α-cristobalite SiO2 (101) with silanol number α_OH = 4.9 nm⁻² (single silanols), C atom (in C6H13O3V; bonded to O and 2 C) of the adsorbed product of the step O-VO(OiPr)2* + H → O-VO(OiPr)(OCMe2)* + H2 (earlier: VO(OiPr)3 binds at O-H and loses OiPr as iPrOH), adsorbate coverage of 0.61 per nm²
functional: r2SCAN ΔSCF on r2SCAN+rVV10 geometries
remark: its lab check passed, but had no case like this; the product may have lower forms; less sure, as electrons probably drifted into a level that the hole pulls down
C 1s BE (vs. E_vac of the adsorbate-free surface, one-point calibration to experiment): 292.45 eV